DFT results

| crystal | space group | case | method | remark | apparent carrier conc. n_Hall at 295 K (from magnitude of avg. RH) [×10²² cm⁻³] | Hall mobility per nm of mean free path at 295 K [cm2/V·s] |
|---|---|---|---|---|---|---|
| K2Mg5Sn3 | I4/mmm | at the r2SCAN equilibrium geometry | r2SCAN + spin-orbit coupling + Boltzmann transport with a constant mean free path | the same calculation in r2SCAN missed its lab check; so anisotropic that a polycrystal's value can lie far from the mean | 0.150 | 3.76 |